Calculated properties

Task: estimate the r²SCAN result for an In atom (bonded to 6 O; 2.61 Å from the defect) at interstitial H (charge +1; as a hydroxyl; nearest metals In at 2.6 Å, Zn at 2.6 Å, In at 2.6 Å, Ga at 2.7 Å and Zn at 2.9 Å) in amorphous InGaZnO₄ quenched at 3 K/ps (remark: not checked against measurements; a learned potential made the glass; includes a lasting rearrangement of the glass; without the cell's charged background, about 0.2 eV higher per unit of positive charge; with the core hole its sign may differ).
Answer: initial-state In 1s core-level shift (CLS) from the mean In binding energy in the defect-free film 0.11 eV and initial-state In 1s core-level shift (CLS) from the same atom's binding energy in the pristine structure 0.24 eV

Q: What does transition-state theory on rev-vdW-DF2//r²SCAN+rVV10 give for the reaction Ru(EtCp)2 → C14H17Ru* + H* (by C-H scission; Ru(EtCp)2 = bis(ethylcyclopentadienyl)ruthenium) at a full inhibitor layer of butylamine (bound by BuNH2 → C4H10N* + ½ H2; 2.5 per nm²), less one molecule per cell, on clean Ru(0001) (surface cell area 1.57 nm², p = 10 Pa) (remark: not checked against measurements; a higher saddle may lie on the way; an unconfirmed saddle; the inhibitors move aside, over an unknown barrier; with estimated vibrations)?
A: The Arrhenius activation energy of the reaction from the adsorbed state at 250 °C is 0.13 eV, the lg(k/s⁻¹) for the reaction starting from the adsorbed state, 250 °C is 11.8, the log10 k_r (reverse reaction, k_r in s⁻¹) at 250 °C is -0.1 and the base-10 logarithm of the reactive sticking coefficient, 250 °C is 0.0.

Q: What does binary-encounter-Bethe (BEB) theory on Hartree-Fock orbitals with an ωB97M-V threshold give for gaseous WHF (name: fluorohydridotungsten) (remark: not checked against measurements; Hartree-Fock's electronic state may differ from DFT's)?
A: The total electron impact ionisation cross-section at 10 eV is 0.166 Å², the total electron impact ionisation cross-section at 12 eV is 0.611 Å², the total electron impact ionisation cross-section at 15 eV is 1.57 Å², the total electron impact ionisation cross-section at 20 eV is 3.02 Å², the total electron impact ionisation cross-section at 30 eV is 4.96 Å² and the total electron impact ionisation cross-section at 50 eV is 6.34 Å².

Task: estimate the transition-state theory on r²SCAN-D4//ωB97M-V result for the gas-phase reaction Hf(MeCp)Et3 → Hf(MeCp)HEt2 + C2H4 (remark: not checked against measurements; the saddle lies below the separated products).
Answer: log10 of the high-pressure-limit rate constant in s⁻¹ at 200 °C -0.3, log10 of the high-pressure-limit rate constant in s⁻¹ at 300 °C 1.9 and log10 of the high-pressure-limit rate constant in s⁻¹ at 400 °C 3.4

Q: What does dielectric-dependent r²SCAN hybrid on r²SCAN geometries give for interstitial Cu at the threading mixed (a+c) dislocation in hexagonal GaN (gallium(III) nitride) [P6₃mc] (slip vector 1/3⟨11-23⟩, slip plane (11̄00), line sense [0001], minimum-energy core found, single defect in a cell 10.4 Å long along the line) (remark: the same calculation in r2SCAN missed its lab check in Si; the core shifts or is rebuilt, so it depends on the defects' spacing; may not be converged with the cell's size)?
A: The dislocation binding energy of the defect with charge +1, positive if attractive is 3.69 eV.

Q: What does r²SCAN-D4/SMD//B3LYP-D4 give for the aqueous cleavage of the Si-Si bond of Si(SiH3)(CH3)(OH)-SiH3 (a cluster model of silicon with carbon) by OH⁻ (3 further explicit waters, etchant at 1 mol/L, an alternative to the lowest path found, direct path with no adduct) (remark: this method missed its lab check)?
A: The largest free energy barrier at 25 °C measured from the reactants or any preceding minimum is 67.4 kJ mol⁻¹.

Task: estimate the r²SCAN+rVV10 result for the reaction Ru(tmm)(CO)3 → Ru(tmm)(CO)2* + CO (Ru(tmm)(CO)3 = tricarbonyl(trimethylenemethane)ruthenium) at a full inhibitor layer of 2,2,6,6-tetramethyl-3,5-heptanedione (enol) (bound by Hthd + OH* → C11H19O2* + H2O; 1.4 per nm²), less one molecule per cell, on amorphous SiO2 with 4.1 OH per nm² (1.45 nm² cell) (remark: not checked against measurements; from a constrained structure, not a true saddle; one patch of a glass that a learned potential made; the constraint may raise the top; the slab has a lower form).
Answer: apparent barrier (transition state vs. separated reactants) 1.51 eV, energy barrier with respect to the adsorbed state 2.32 eV and change in transition-state energy due to the inhibitor (inhibited − uninhibited, most favorable site on each) 0.47 eV

Q: What does DD-PBE0 on HSE06 geometries give for P on Si's site in Si2N2O [Cmc21] (charge -2, spin 1/2, about C1 symmetry, nucleus: Si with 1 O at 1.62 Å and 3 N at 1.71 to 1.72 Å, 2.73 Å from the atom with the most spin) (remark: this charge is never the stable one; the isotropic part lacks core polarization)?
A: The Fermi-contact hyperfine coupling a for silicon-29 is -23.1 MHz and the ²⁹Si anisotropic hyperfine parameter b (with A∥ = a + 2b) is -1.71 MHz.

Task: estimate the HSE06 result for polar orthorhombic HfO₂ (space group Pca2₁) (stress-free, single domain, axis 1 the long one and 3 along the polarization as counted from fluorite) (remark: not checked against measurements).
Answer: C44 100 GPa, C55 93 GPa and C66 137 GPa

Q: What does PBEsol on rescaled r²SCAN geometries give for the C-H pair (interstitial C and interstitial H) in Ir [Fm-3m] (108-site supercell, 4.08 Å apart, sharing 1 host neighbour, C beside 6 Ir, H beside 6 Ir) (remark: not checked against measurements)?
A: The binding energy of the complex (positive if association is favoured) is -0.127 eV.

Q: What does r²SCAN+rVV10 give for ClF₃(ads) on surface-fluorinated α-phase Al₂O₃(0001) with 15.3 bridging F per 100 Å² (coverage 0.73 × 10¹⁴ cm⁻², molecular state)?
A: The Bader net charge on the adsorbed molecule or its fragments is 0.00 e and the vacuum level shift upon adsorption is -0.01 eV.

Q: What does optB88-vdW//r²SCAN+rVV10 give for the reaction [C5H13O2Si]* + Ru(tmm)(CO)3 → [C5H13O2Si]Ru(tmm)(CO)2* + CO (Ru(tmm)(CO)3 = tricarbonyl(trimethylenemethane)ruthenium) at a full inhibitor layer of trimethoxy(propyl)silane (bound by Si(nPr)(OMe)3 → SiC5H13O2* + CH2O* + ½ H2; 2.0 per nm²) on clean Mo(110) (1.54 nm² periodic slab model) (remark: not checked against measurements; from a constrained structure, not a true saddle)?
A: The apparent barrier (transition state vs. separated reactants) is 1.33 eV and the energy barrier with respect to the adsorbed state is 2.17 eV.